formula & symmetry & system & functional & remark & calculated band gap E$_{g}$ [eV] & measured \\
\hline
CuGa$_{2}$PS$_{2}$ & #119 & +3% strain applied along the [001] axis & LDA & - & 0.4 & - \\
ZrMo$_{2}$O$_{8}$ & #164 & -1% strain applied along the [1-100] axis & DD-RSH-CAM & doubtful: the step to a band edge, which was taken from another method's bands, may not hold here & 6.1 & - \\
α-Zn$_{3}$P$_{2}$ & #137 & under 15 GPa pressure & LDA & - & 0.2 & Zn3P2 (P42/nmc) at ambient pressure: band gap = 1.5 eV (300 K, direct) \\
NbVReMoB$_{4}$ & #38 & (100)-plane biaxial strain: +1%, cell clamped out of plane & PBEsol & - & 0.0 & - \\